First-principles data

formula; space group; system; theory; remark; surface energy per unit area [J m⁻²]
rhombohedral Cd5SSe4; #160; (11-20) slab, slab thickness = 4.3 Å; SevenNet-l3i5 (machine-learned potential); -; 0.2
hexagonal BCSc; #194; (11-20) slab, slab thickness = 7.3 Å; DFT-r2SCAN; -; 2.2
TaWMo; I4mm; (110) surface, 11.2 Å film; MACE-MPA-0 (machine-learned potential); -; 3.0
rhombohedral CdMgS2; #160; (11-20) slab, slab thickness = 8.1 Å; DFT-r2SCAN; -; 0.6
rhombohedral C2TaZr; #166; (11-20) slab, slab thickness = 6.4 Å; DFT-PBEsol; -; 3.6
NiAs-type MoN; #194; (10-10) slab, slab thickness = 7.5 Å; DFT-PBE; doubtful: it includes the strain energy of another functional's geometry; 1.3
trigonal Al2AsP; #156; (11-20) slab, slab thickness = 7.9 Å; MACE-MPA-0 (machine-learned potential); -; 0.6
ZrTi2N3; P-3m1; (10-10) surface, 5.3 Å film; BLYP; doubtful: it includes the strain energy of another functional's geometry; 2.3
tetragonal scheelite BiO4V; #88; (001) slab, slab thickness = 11.6 Å; DFT-PBEsol; -; 0.4
monoclinic GeNiPtSi; #4; (001) slab, slab thickness = 14.1 Å; PET-OMat-S (machine-learned potential); -; 1.0
rhombohedral BInP2; #160; (11-20) slab, slab thickness = 7.4 Å; revPBE; doubtful: it includes the strain energy of another functional's geometry; 0.0
monoclinic Bi2In2Ni3; #12; (001) slab, slab thickness = 15.7 Å; DFT-PBE; -; 0.5
tetragonal Al2CaPb2Zr; #107; (100) slab, slab thickness = 8.5 Å; PET-MAD-S 1.6 (machine-learned potential); -; 0.9
orthorhombic FeNi; #59; (100) slab, slab thickness = 7.5 Å; DFT-PBEsol; -; 2.7
CuBiS2; Pnma; (010) surface, 3.9 Å film; DFT-PBEsol; -; 0.3
Mo2As2O; R-3m; (0001) surface, 12.6 Å film; DFT-r2SCAN; doubtful: it includes the strain energy of another functional's geometry; 0.5
tetragonal CdS2Sn; #123; (110) slab, slab thickness = 5.6 Å; PBE+D3(BJ); -; 0.4
tetragonal O4TiV; #119; (100) slab, slab thickness = 5.7 Å; DFT-PBE; -; 0.5
rhombohedral GaInO3; #148; (0001) slab, slab thickness = 14.3 Å; DFT-PBEsol; doubtful: it includes the strain energy of another functional's geometry; 1.2
beta-BiF3; -; (010) slab, slab thickness = 7.2 Å; PBE+D3; doubtful: it includes the strain energy of another functional's geometry; 0.5
C40 NbSi2; P6422; (0001) surface, 17.5 Å film; revPBE; doubtful: it includes the strain energy of another functional's geometry; 2.1
tetragonal AlN4Sc3; #139; (100) slab, slab thickness = 11.0 Å; PET-OMat-S (machine-learned potential); -; 1.0
trigonal CrPtTe2; #164; (10-10) slab, slab thickness = 10.9 Å; PET-OMat-S (machine-learned potential); doubtful: the cells may differ in a second way, such as a distortion that only some of them made, so their differences needn't come from the stated change; 0.3
tetragonal GeSbZr; #129; (100) slab, slab thickness = 9.5 Å; WC; doubtful: it includes the strain energy of another functional's geometry; 1.5
rutile GeO2; P42/mnm; (100) surface, 4.4 Å film; DFT-PBE; doubtful: it includes the strain energy of another functional's geometry; 0.8
orthorhombic Si4TiV; #38; (010) slab, slab thickness = 6.9 Å; MACE-MPA-0 (machine-learned potential); -; 1.9
tetragonal Cl3HRb4; #123; (110) slab, slab thickness = 16.1 Å; PET-MAD-S 1.6 (machine-learned potential); -; 0.1
trigonal CuScTe2; #156; (11-20) slab, slab thickness = 4.2 Å; DFT-r2SCAN; -; 0.3
trigonal CTaTi; #156; (11-20) slab, slab thickness = 9.2 Å; DFT-PBEsol; -; 3.3
monoclinic Al3SiSnY2; #8; (010) slab, slab thickness = 8.2 Å; DFT-PBEsol; -; 1.2
trigonal AlCu2InO4; #164; (10-10) slab, slab thickness = 13.5 Å; PBE+U+D3(BJ); doubtful: it includes the strain energy of another functional's geometry; 0.7
InAlN2; P3m1; (11-20) surface, 10.0 Å film; MACE-MPA-0 (machine-learned potential); -; 1.3